Simulation summary

Ni$_{2}$Y$_{5}$ [C2/c, No. 15]; r2SCAN; net magnetic moment μ: 0.0 μB per atom
MgHg2CdTe4 [I-42m]; r2SCAN; net magnetic moment μ: 0.0 μB per atom
S$_{6}$Sb$_{3}$Tb [P2$_{1}$/m, No. 11]; r2SCAN+rVV10 (remark: 4f moments left out); net magnetic moment μ: 0.0 μB per atom
Dy2PtAl4Si2 [I4/mmm]; r2SCAN (remark: 4f moments left out); net magnetic moment μ: 0.0 μB per atom
F$_{6}$MgSn [R$\bar{3}$, No. 148]; r2SCAN; net magnetic moment μ: 0.0 μB per atom
AlF$_{48}$Ga$_{7}$Rh$_{8}$ [R$\bar{3}$, No. 148]; r2SCAN0; net magnetic moment μ: 0.0 μB per atom
HfN$_{4}$Zr$_{3}$ [Pm$\bar{3}$m, No. 221]; r2SCAN; net magnetic moment μ: 0.0 μB per atom
Ge2SeS [P21/m]; r2SCAN; net magnetic moment μ: 0.0 μB per atom
Ba2CaO3 [P-3m1]; PBE0; net magnetic moment μ: 0.0 μB per atom
NaCu3O2 [Ibam]; r2SCAN+U; net magnetic moment μ: 0.0 μB per atom
Th2ZnGa3 [Fmmm]; r2SCAN; net magnetic moment μ: 0.0 μB per atom
AcSrTl$_{2}$ [Fm$\bar{3}$m, No. 225]; r2SCAN; net magnetic moment μ: 0.0 μB per atom
Cd$_{15}$Hg$_{8}$MoS$_{8}$Se$_{16}$ [P1, No. 1]; r2SCAN+rVV10; net magnetic moment μ: 0.0 μB per atom
Co$_{6}$GeMn$_{5}$ [P$\bar{3}$m1, No. 164]; r2SCAN; net magnetic moment μ: 1.8 μB per atom
Al$_{16}$Pd$_{7}$Sc$_{6}$ [Fm$\bar{3}$m, No. 225]; r2SCAN (remark: the magnetic order is undecided); net magnetic moment μ: 0.1 μB per atom
BrOTb [P4/nmm, No. 129]; r2SCAN (remark: 4f moments left out); net magnetic moment μ: 0.0 μB per atom
AsSbSe$_{3}$ [Pnma, No. 62]; HSE06+D3; net magnetic moment μ: 0.0 μB per atom
In$_{2}$NZr$_{6}$ [Fm$\bar{3}$m, No. 225]; r2SCAN (remark: the magnetic order is undecided); net magnetic moment μ: 0.1 μB per atom
Hf$_{5}$O$_{36}$SbSr$_{24}$ [P$\bar{3}$, No. 147]; r2SCAN0 (remark: the magnetic order is undecided); net magnetic moment μ: 0.0 μB per atom
Pd$_{7}$Se$_{2}$ [P2$_{1}$/c, No. 14]; r2SCAN+rVV10; net magnetic moment μ: 0.0 μB per atom
Sb$_{3}$ZnZr$_{2}$ [P$\bar{4}$m2, No. 115]; r2SCAN; net magnetic moment μ: 0.0 μB per atom
ORa$_{3}$Sb$_{2}$ [Cmcm, No. 63]; r2SCAN+rVV10; net magnetic moment μ: 0.0 μB per atom
Ga$_{7}$O$_{28}$SbSi$_{8}$ [P1, No. 1]; r2SCAN; net magnetic moment μ: 0.0 μB per atom
Mg3Te2Se [Cc]; HSEsol; net magnetic moment μ: 0.0 μB per atom
chalcopyrite BCuSe$_{2}$ [I$\bar{4}$2d, No. 122]; HSE06; net magnetic moment μ: 0.0 μB per atom
BiIn$_{7}$Rb$_{2}$ [P$\bar{4}$m2, No. 115]; r2SCAN+rVV10; net magnetic moment μ: 0.0 μB per atom
Ag$_{8}$Hf$_{3}$O$_{32}$P$_{8}$Zr [P$\bar{1}$, No. 2]; r2SCANh; net magnetic moment μ: 0.0 μB per atom
Ca3Pd2Ga9 [Immm]; r2SCAN; net magnetic moment μ: 0.0 μB per atom
BaBe$_{2}$O$_{4}$Zn [P$\bar{6}$2c, No. 190]; HSE06; net magnetic moment μ: 0.0 μB per atom
CuGeSc [Pnma, No. 62]; r2SCAN; net magnetic moment μ: 0.0 μB per atom
In$_{2}$O$_{5}$Pb [Pnma, No. 62]; HSE06; net magnetic moment μ: 0.0 μB per atom
IrO$_{3}$Sr$_{2}$ [Immm, No. 71]; r2SCAN; net magnetic moment μ: 0.0 μB per atom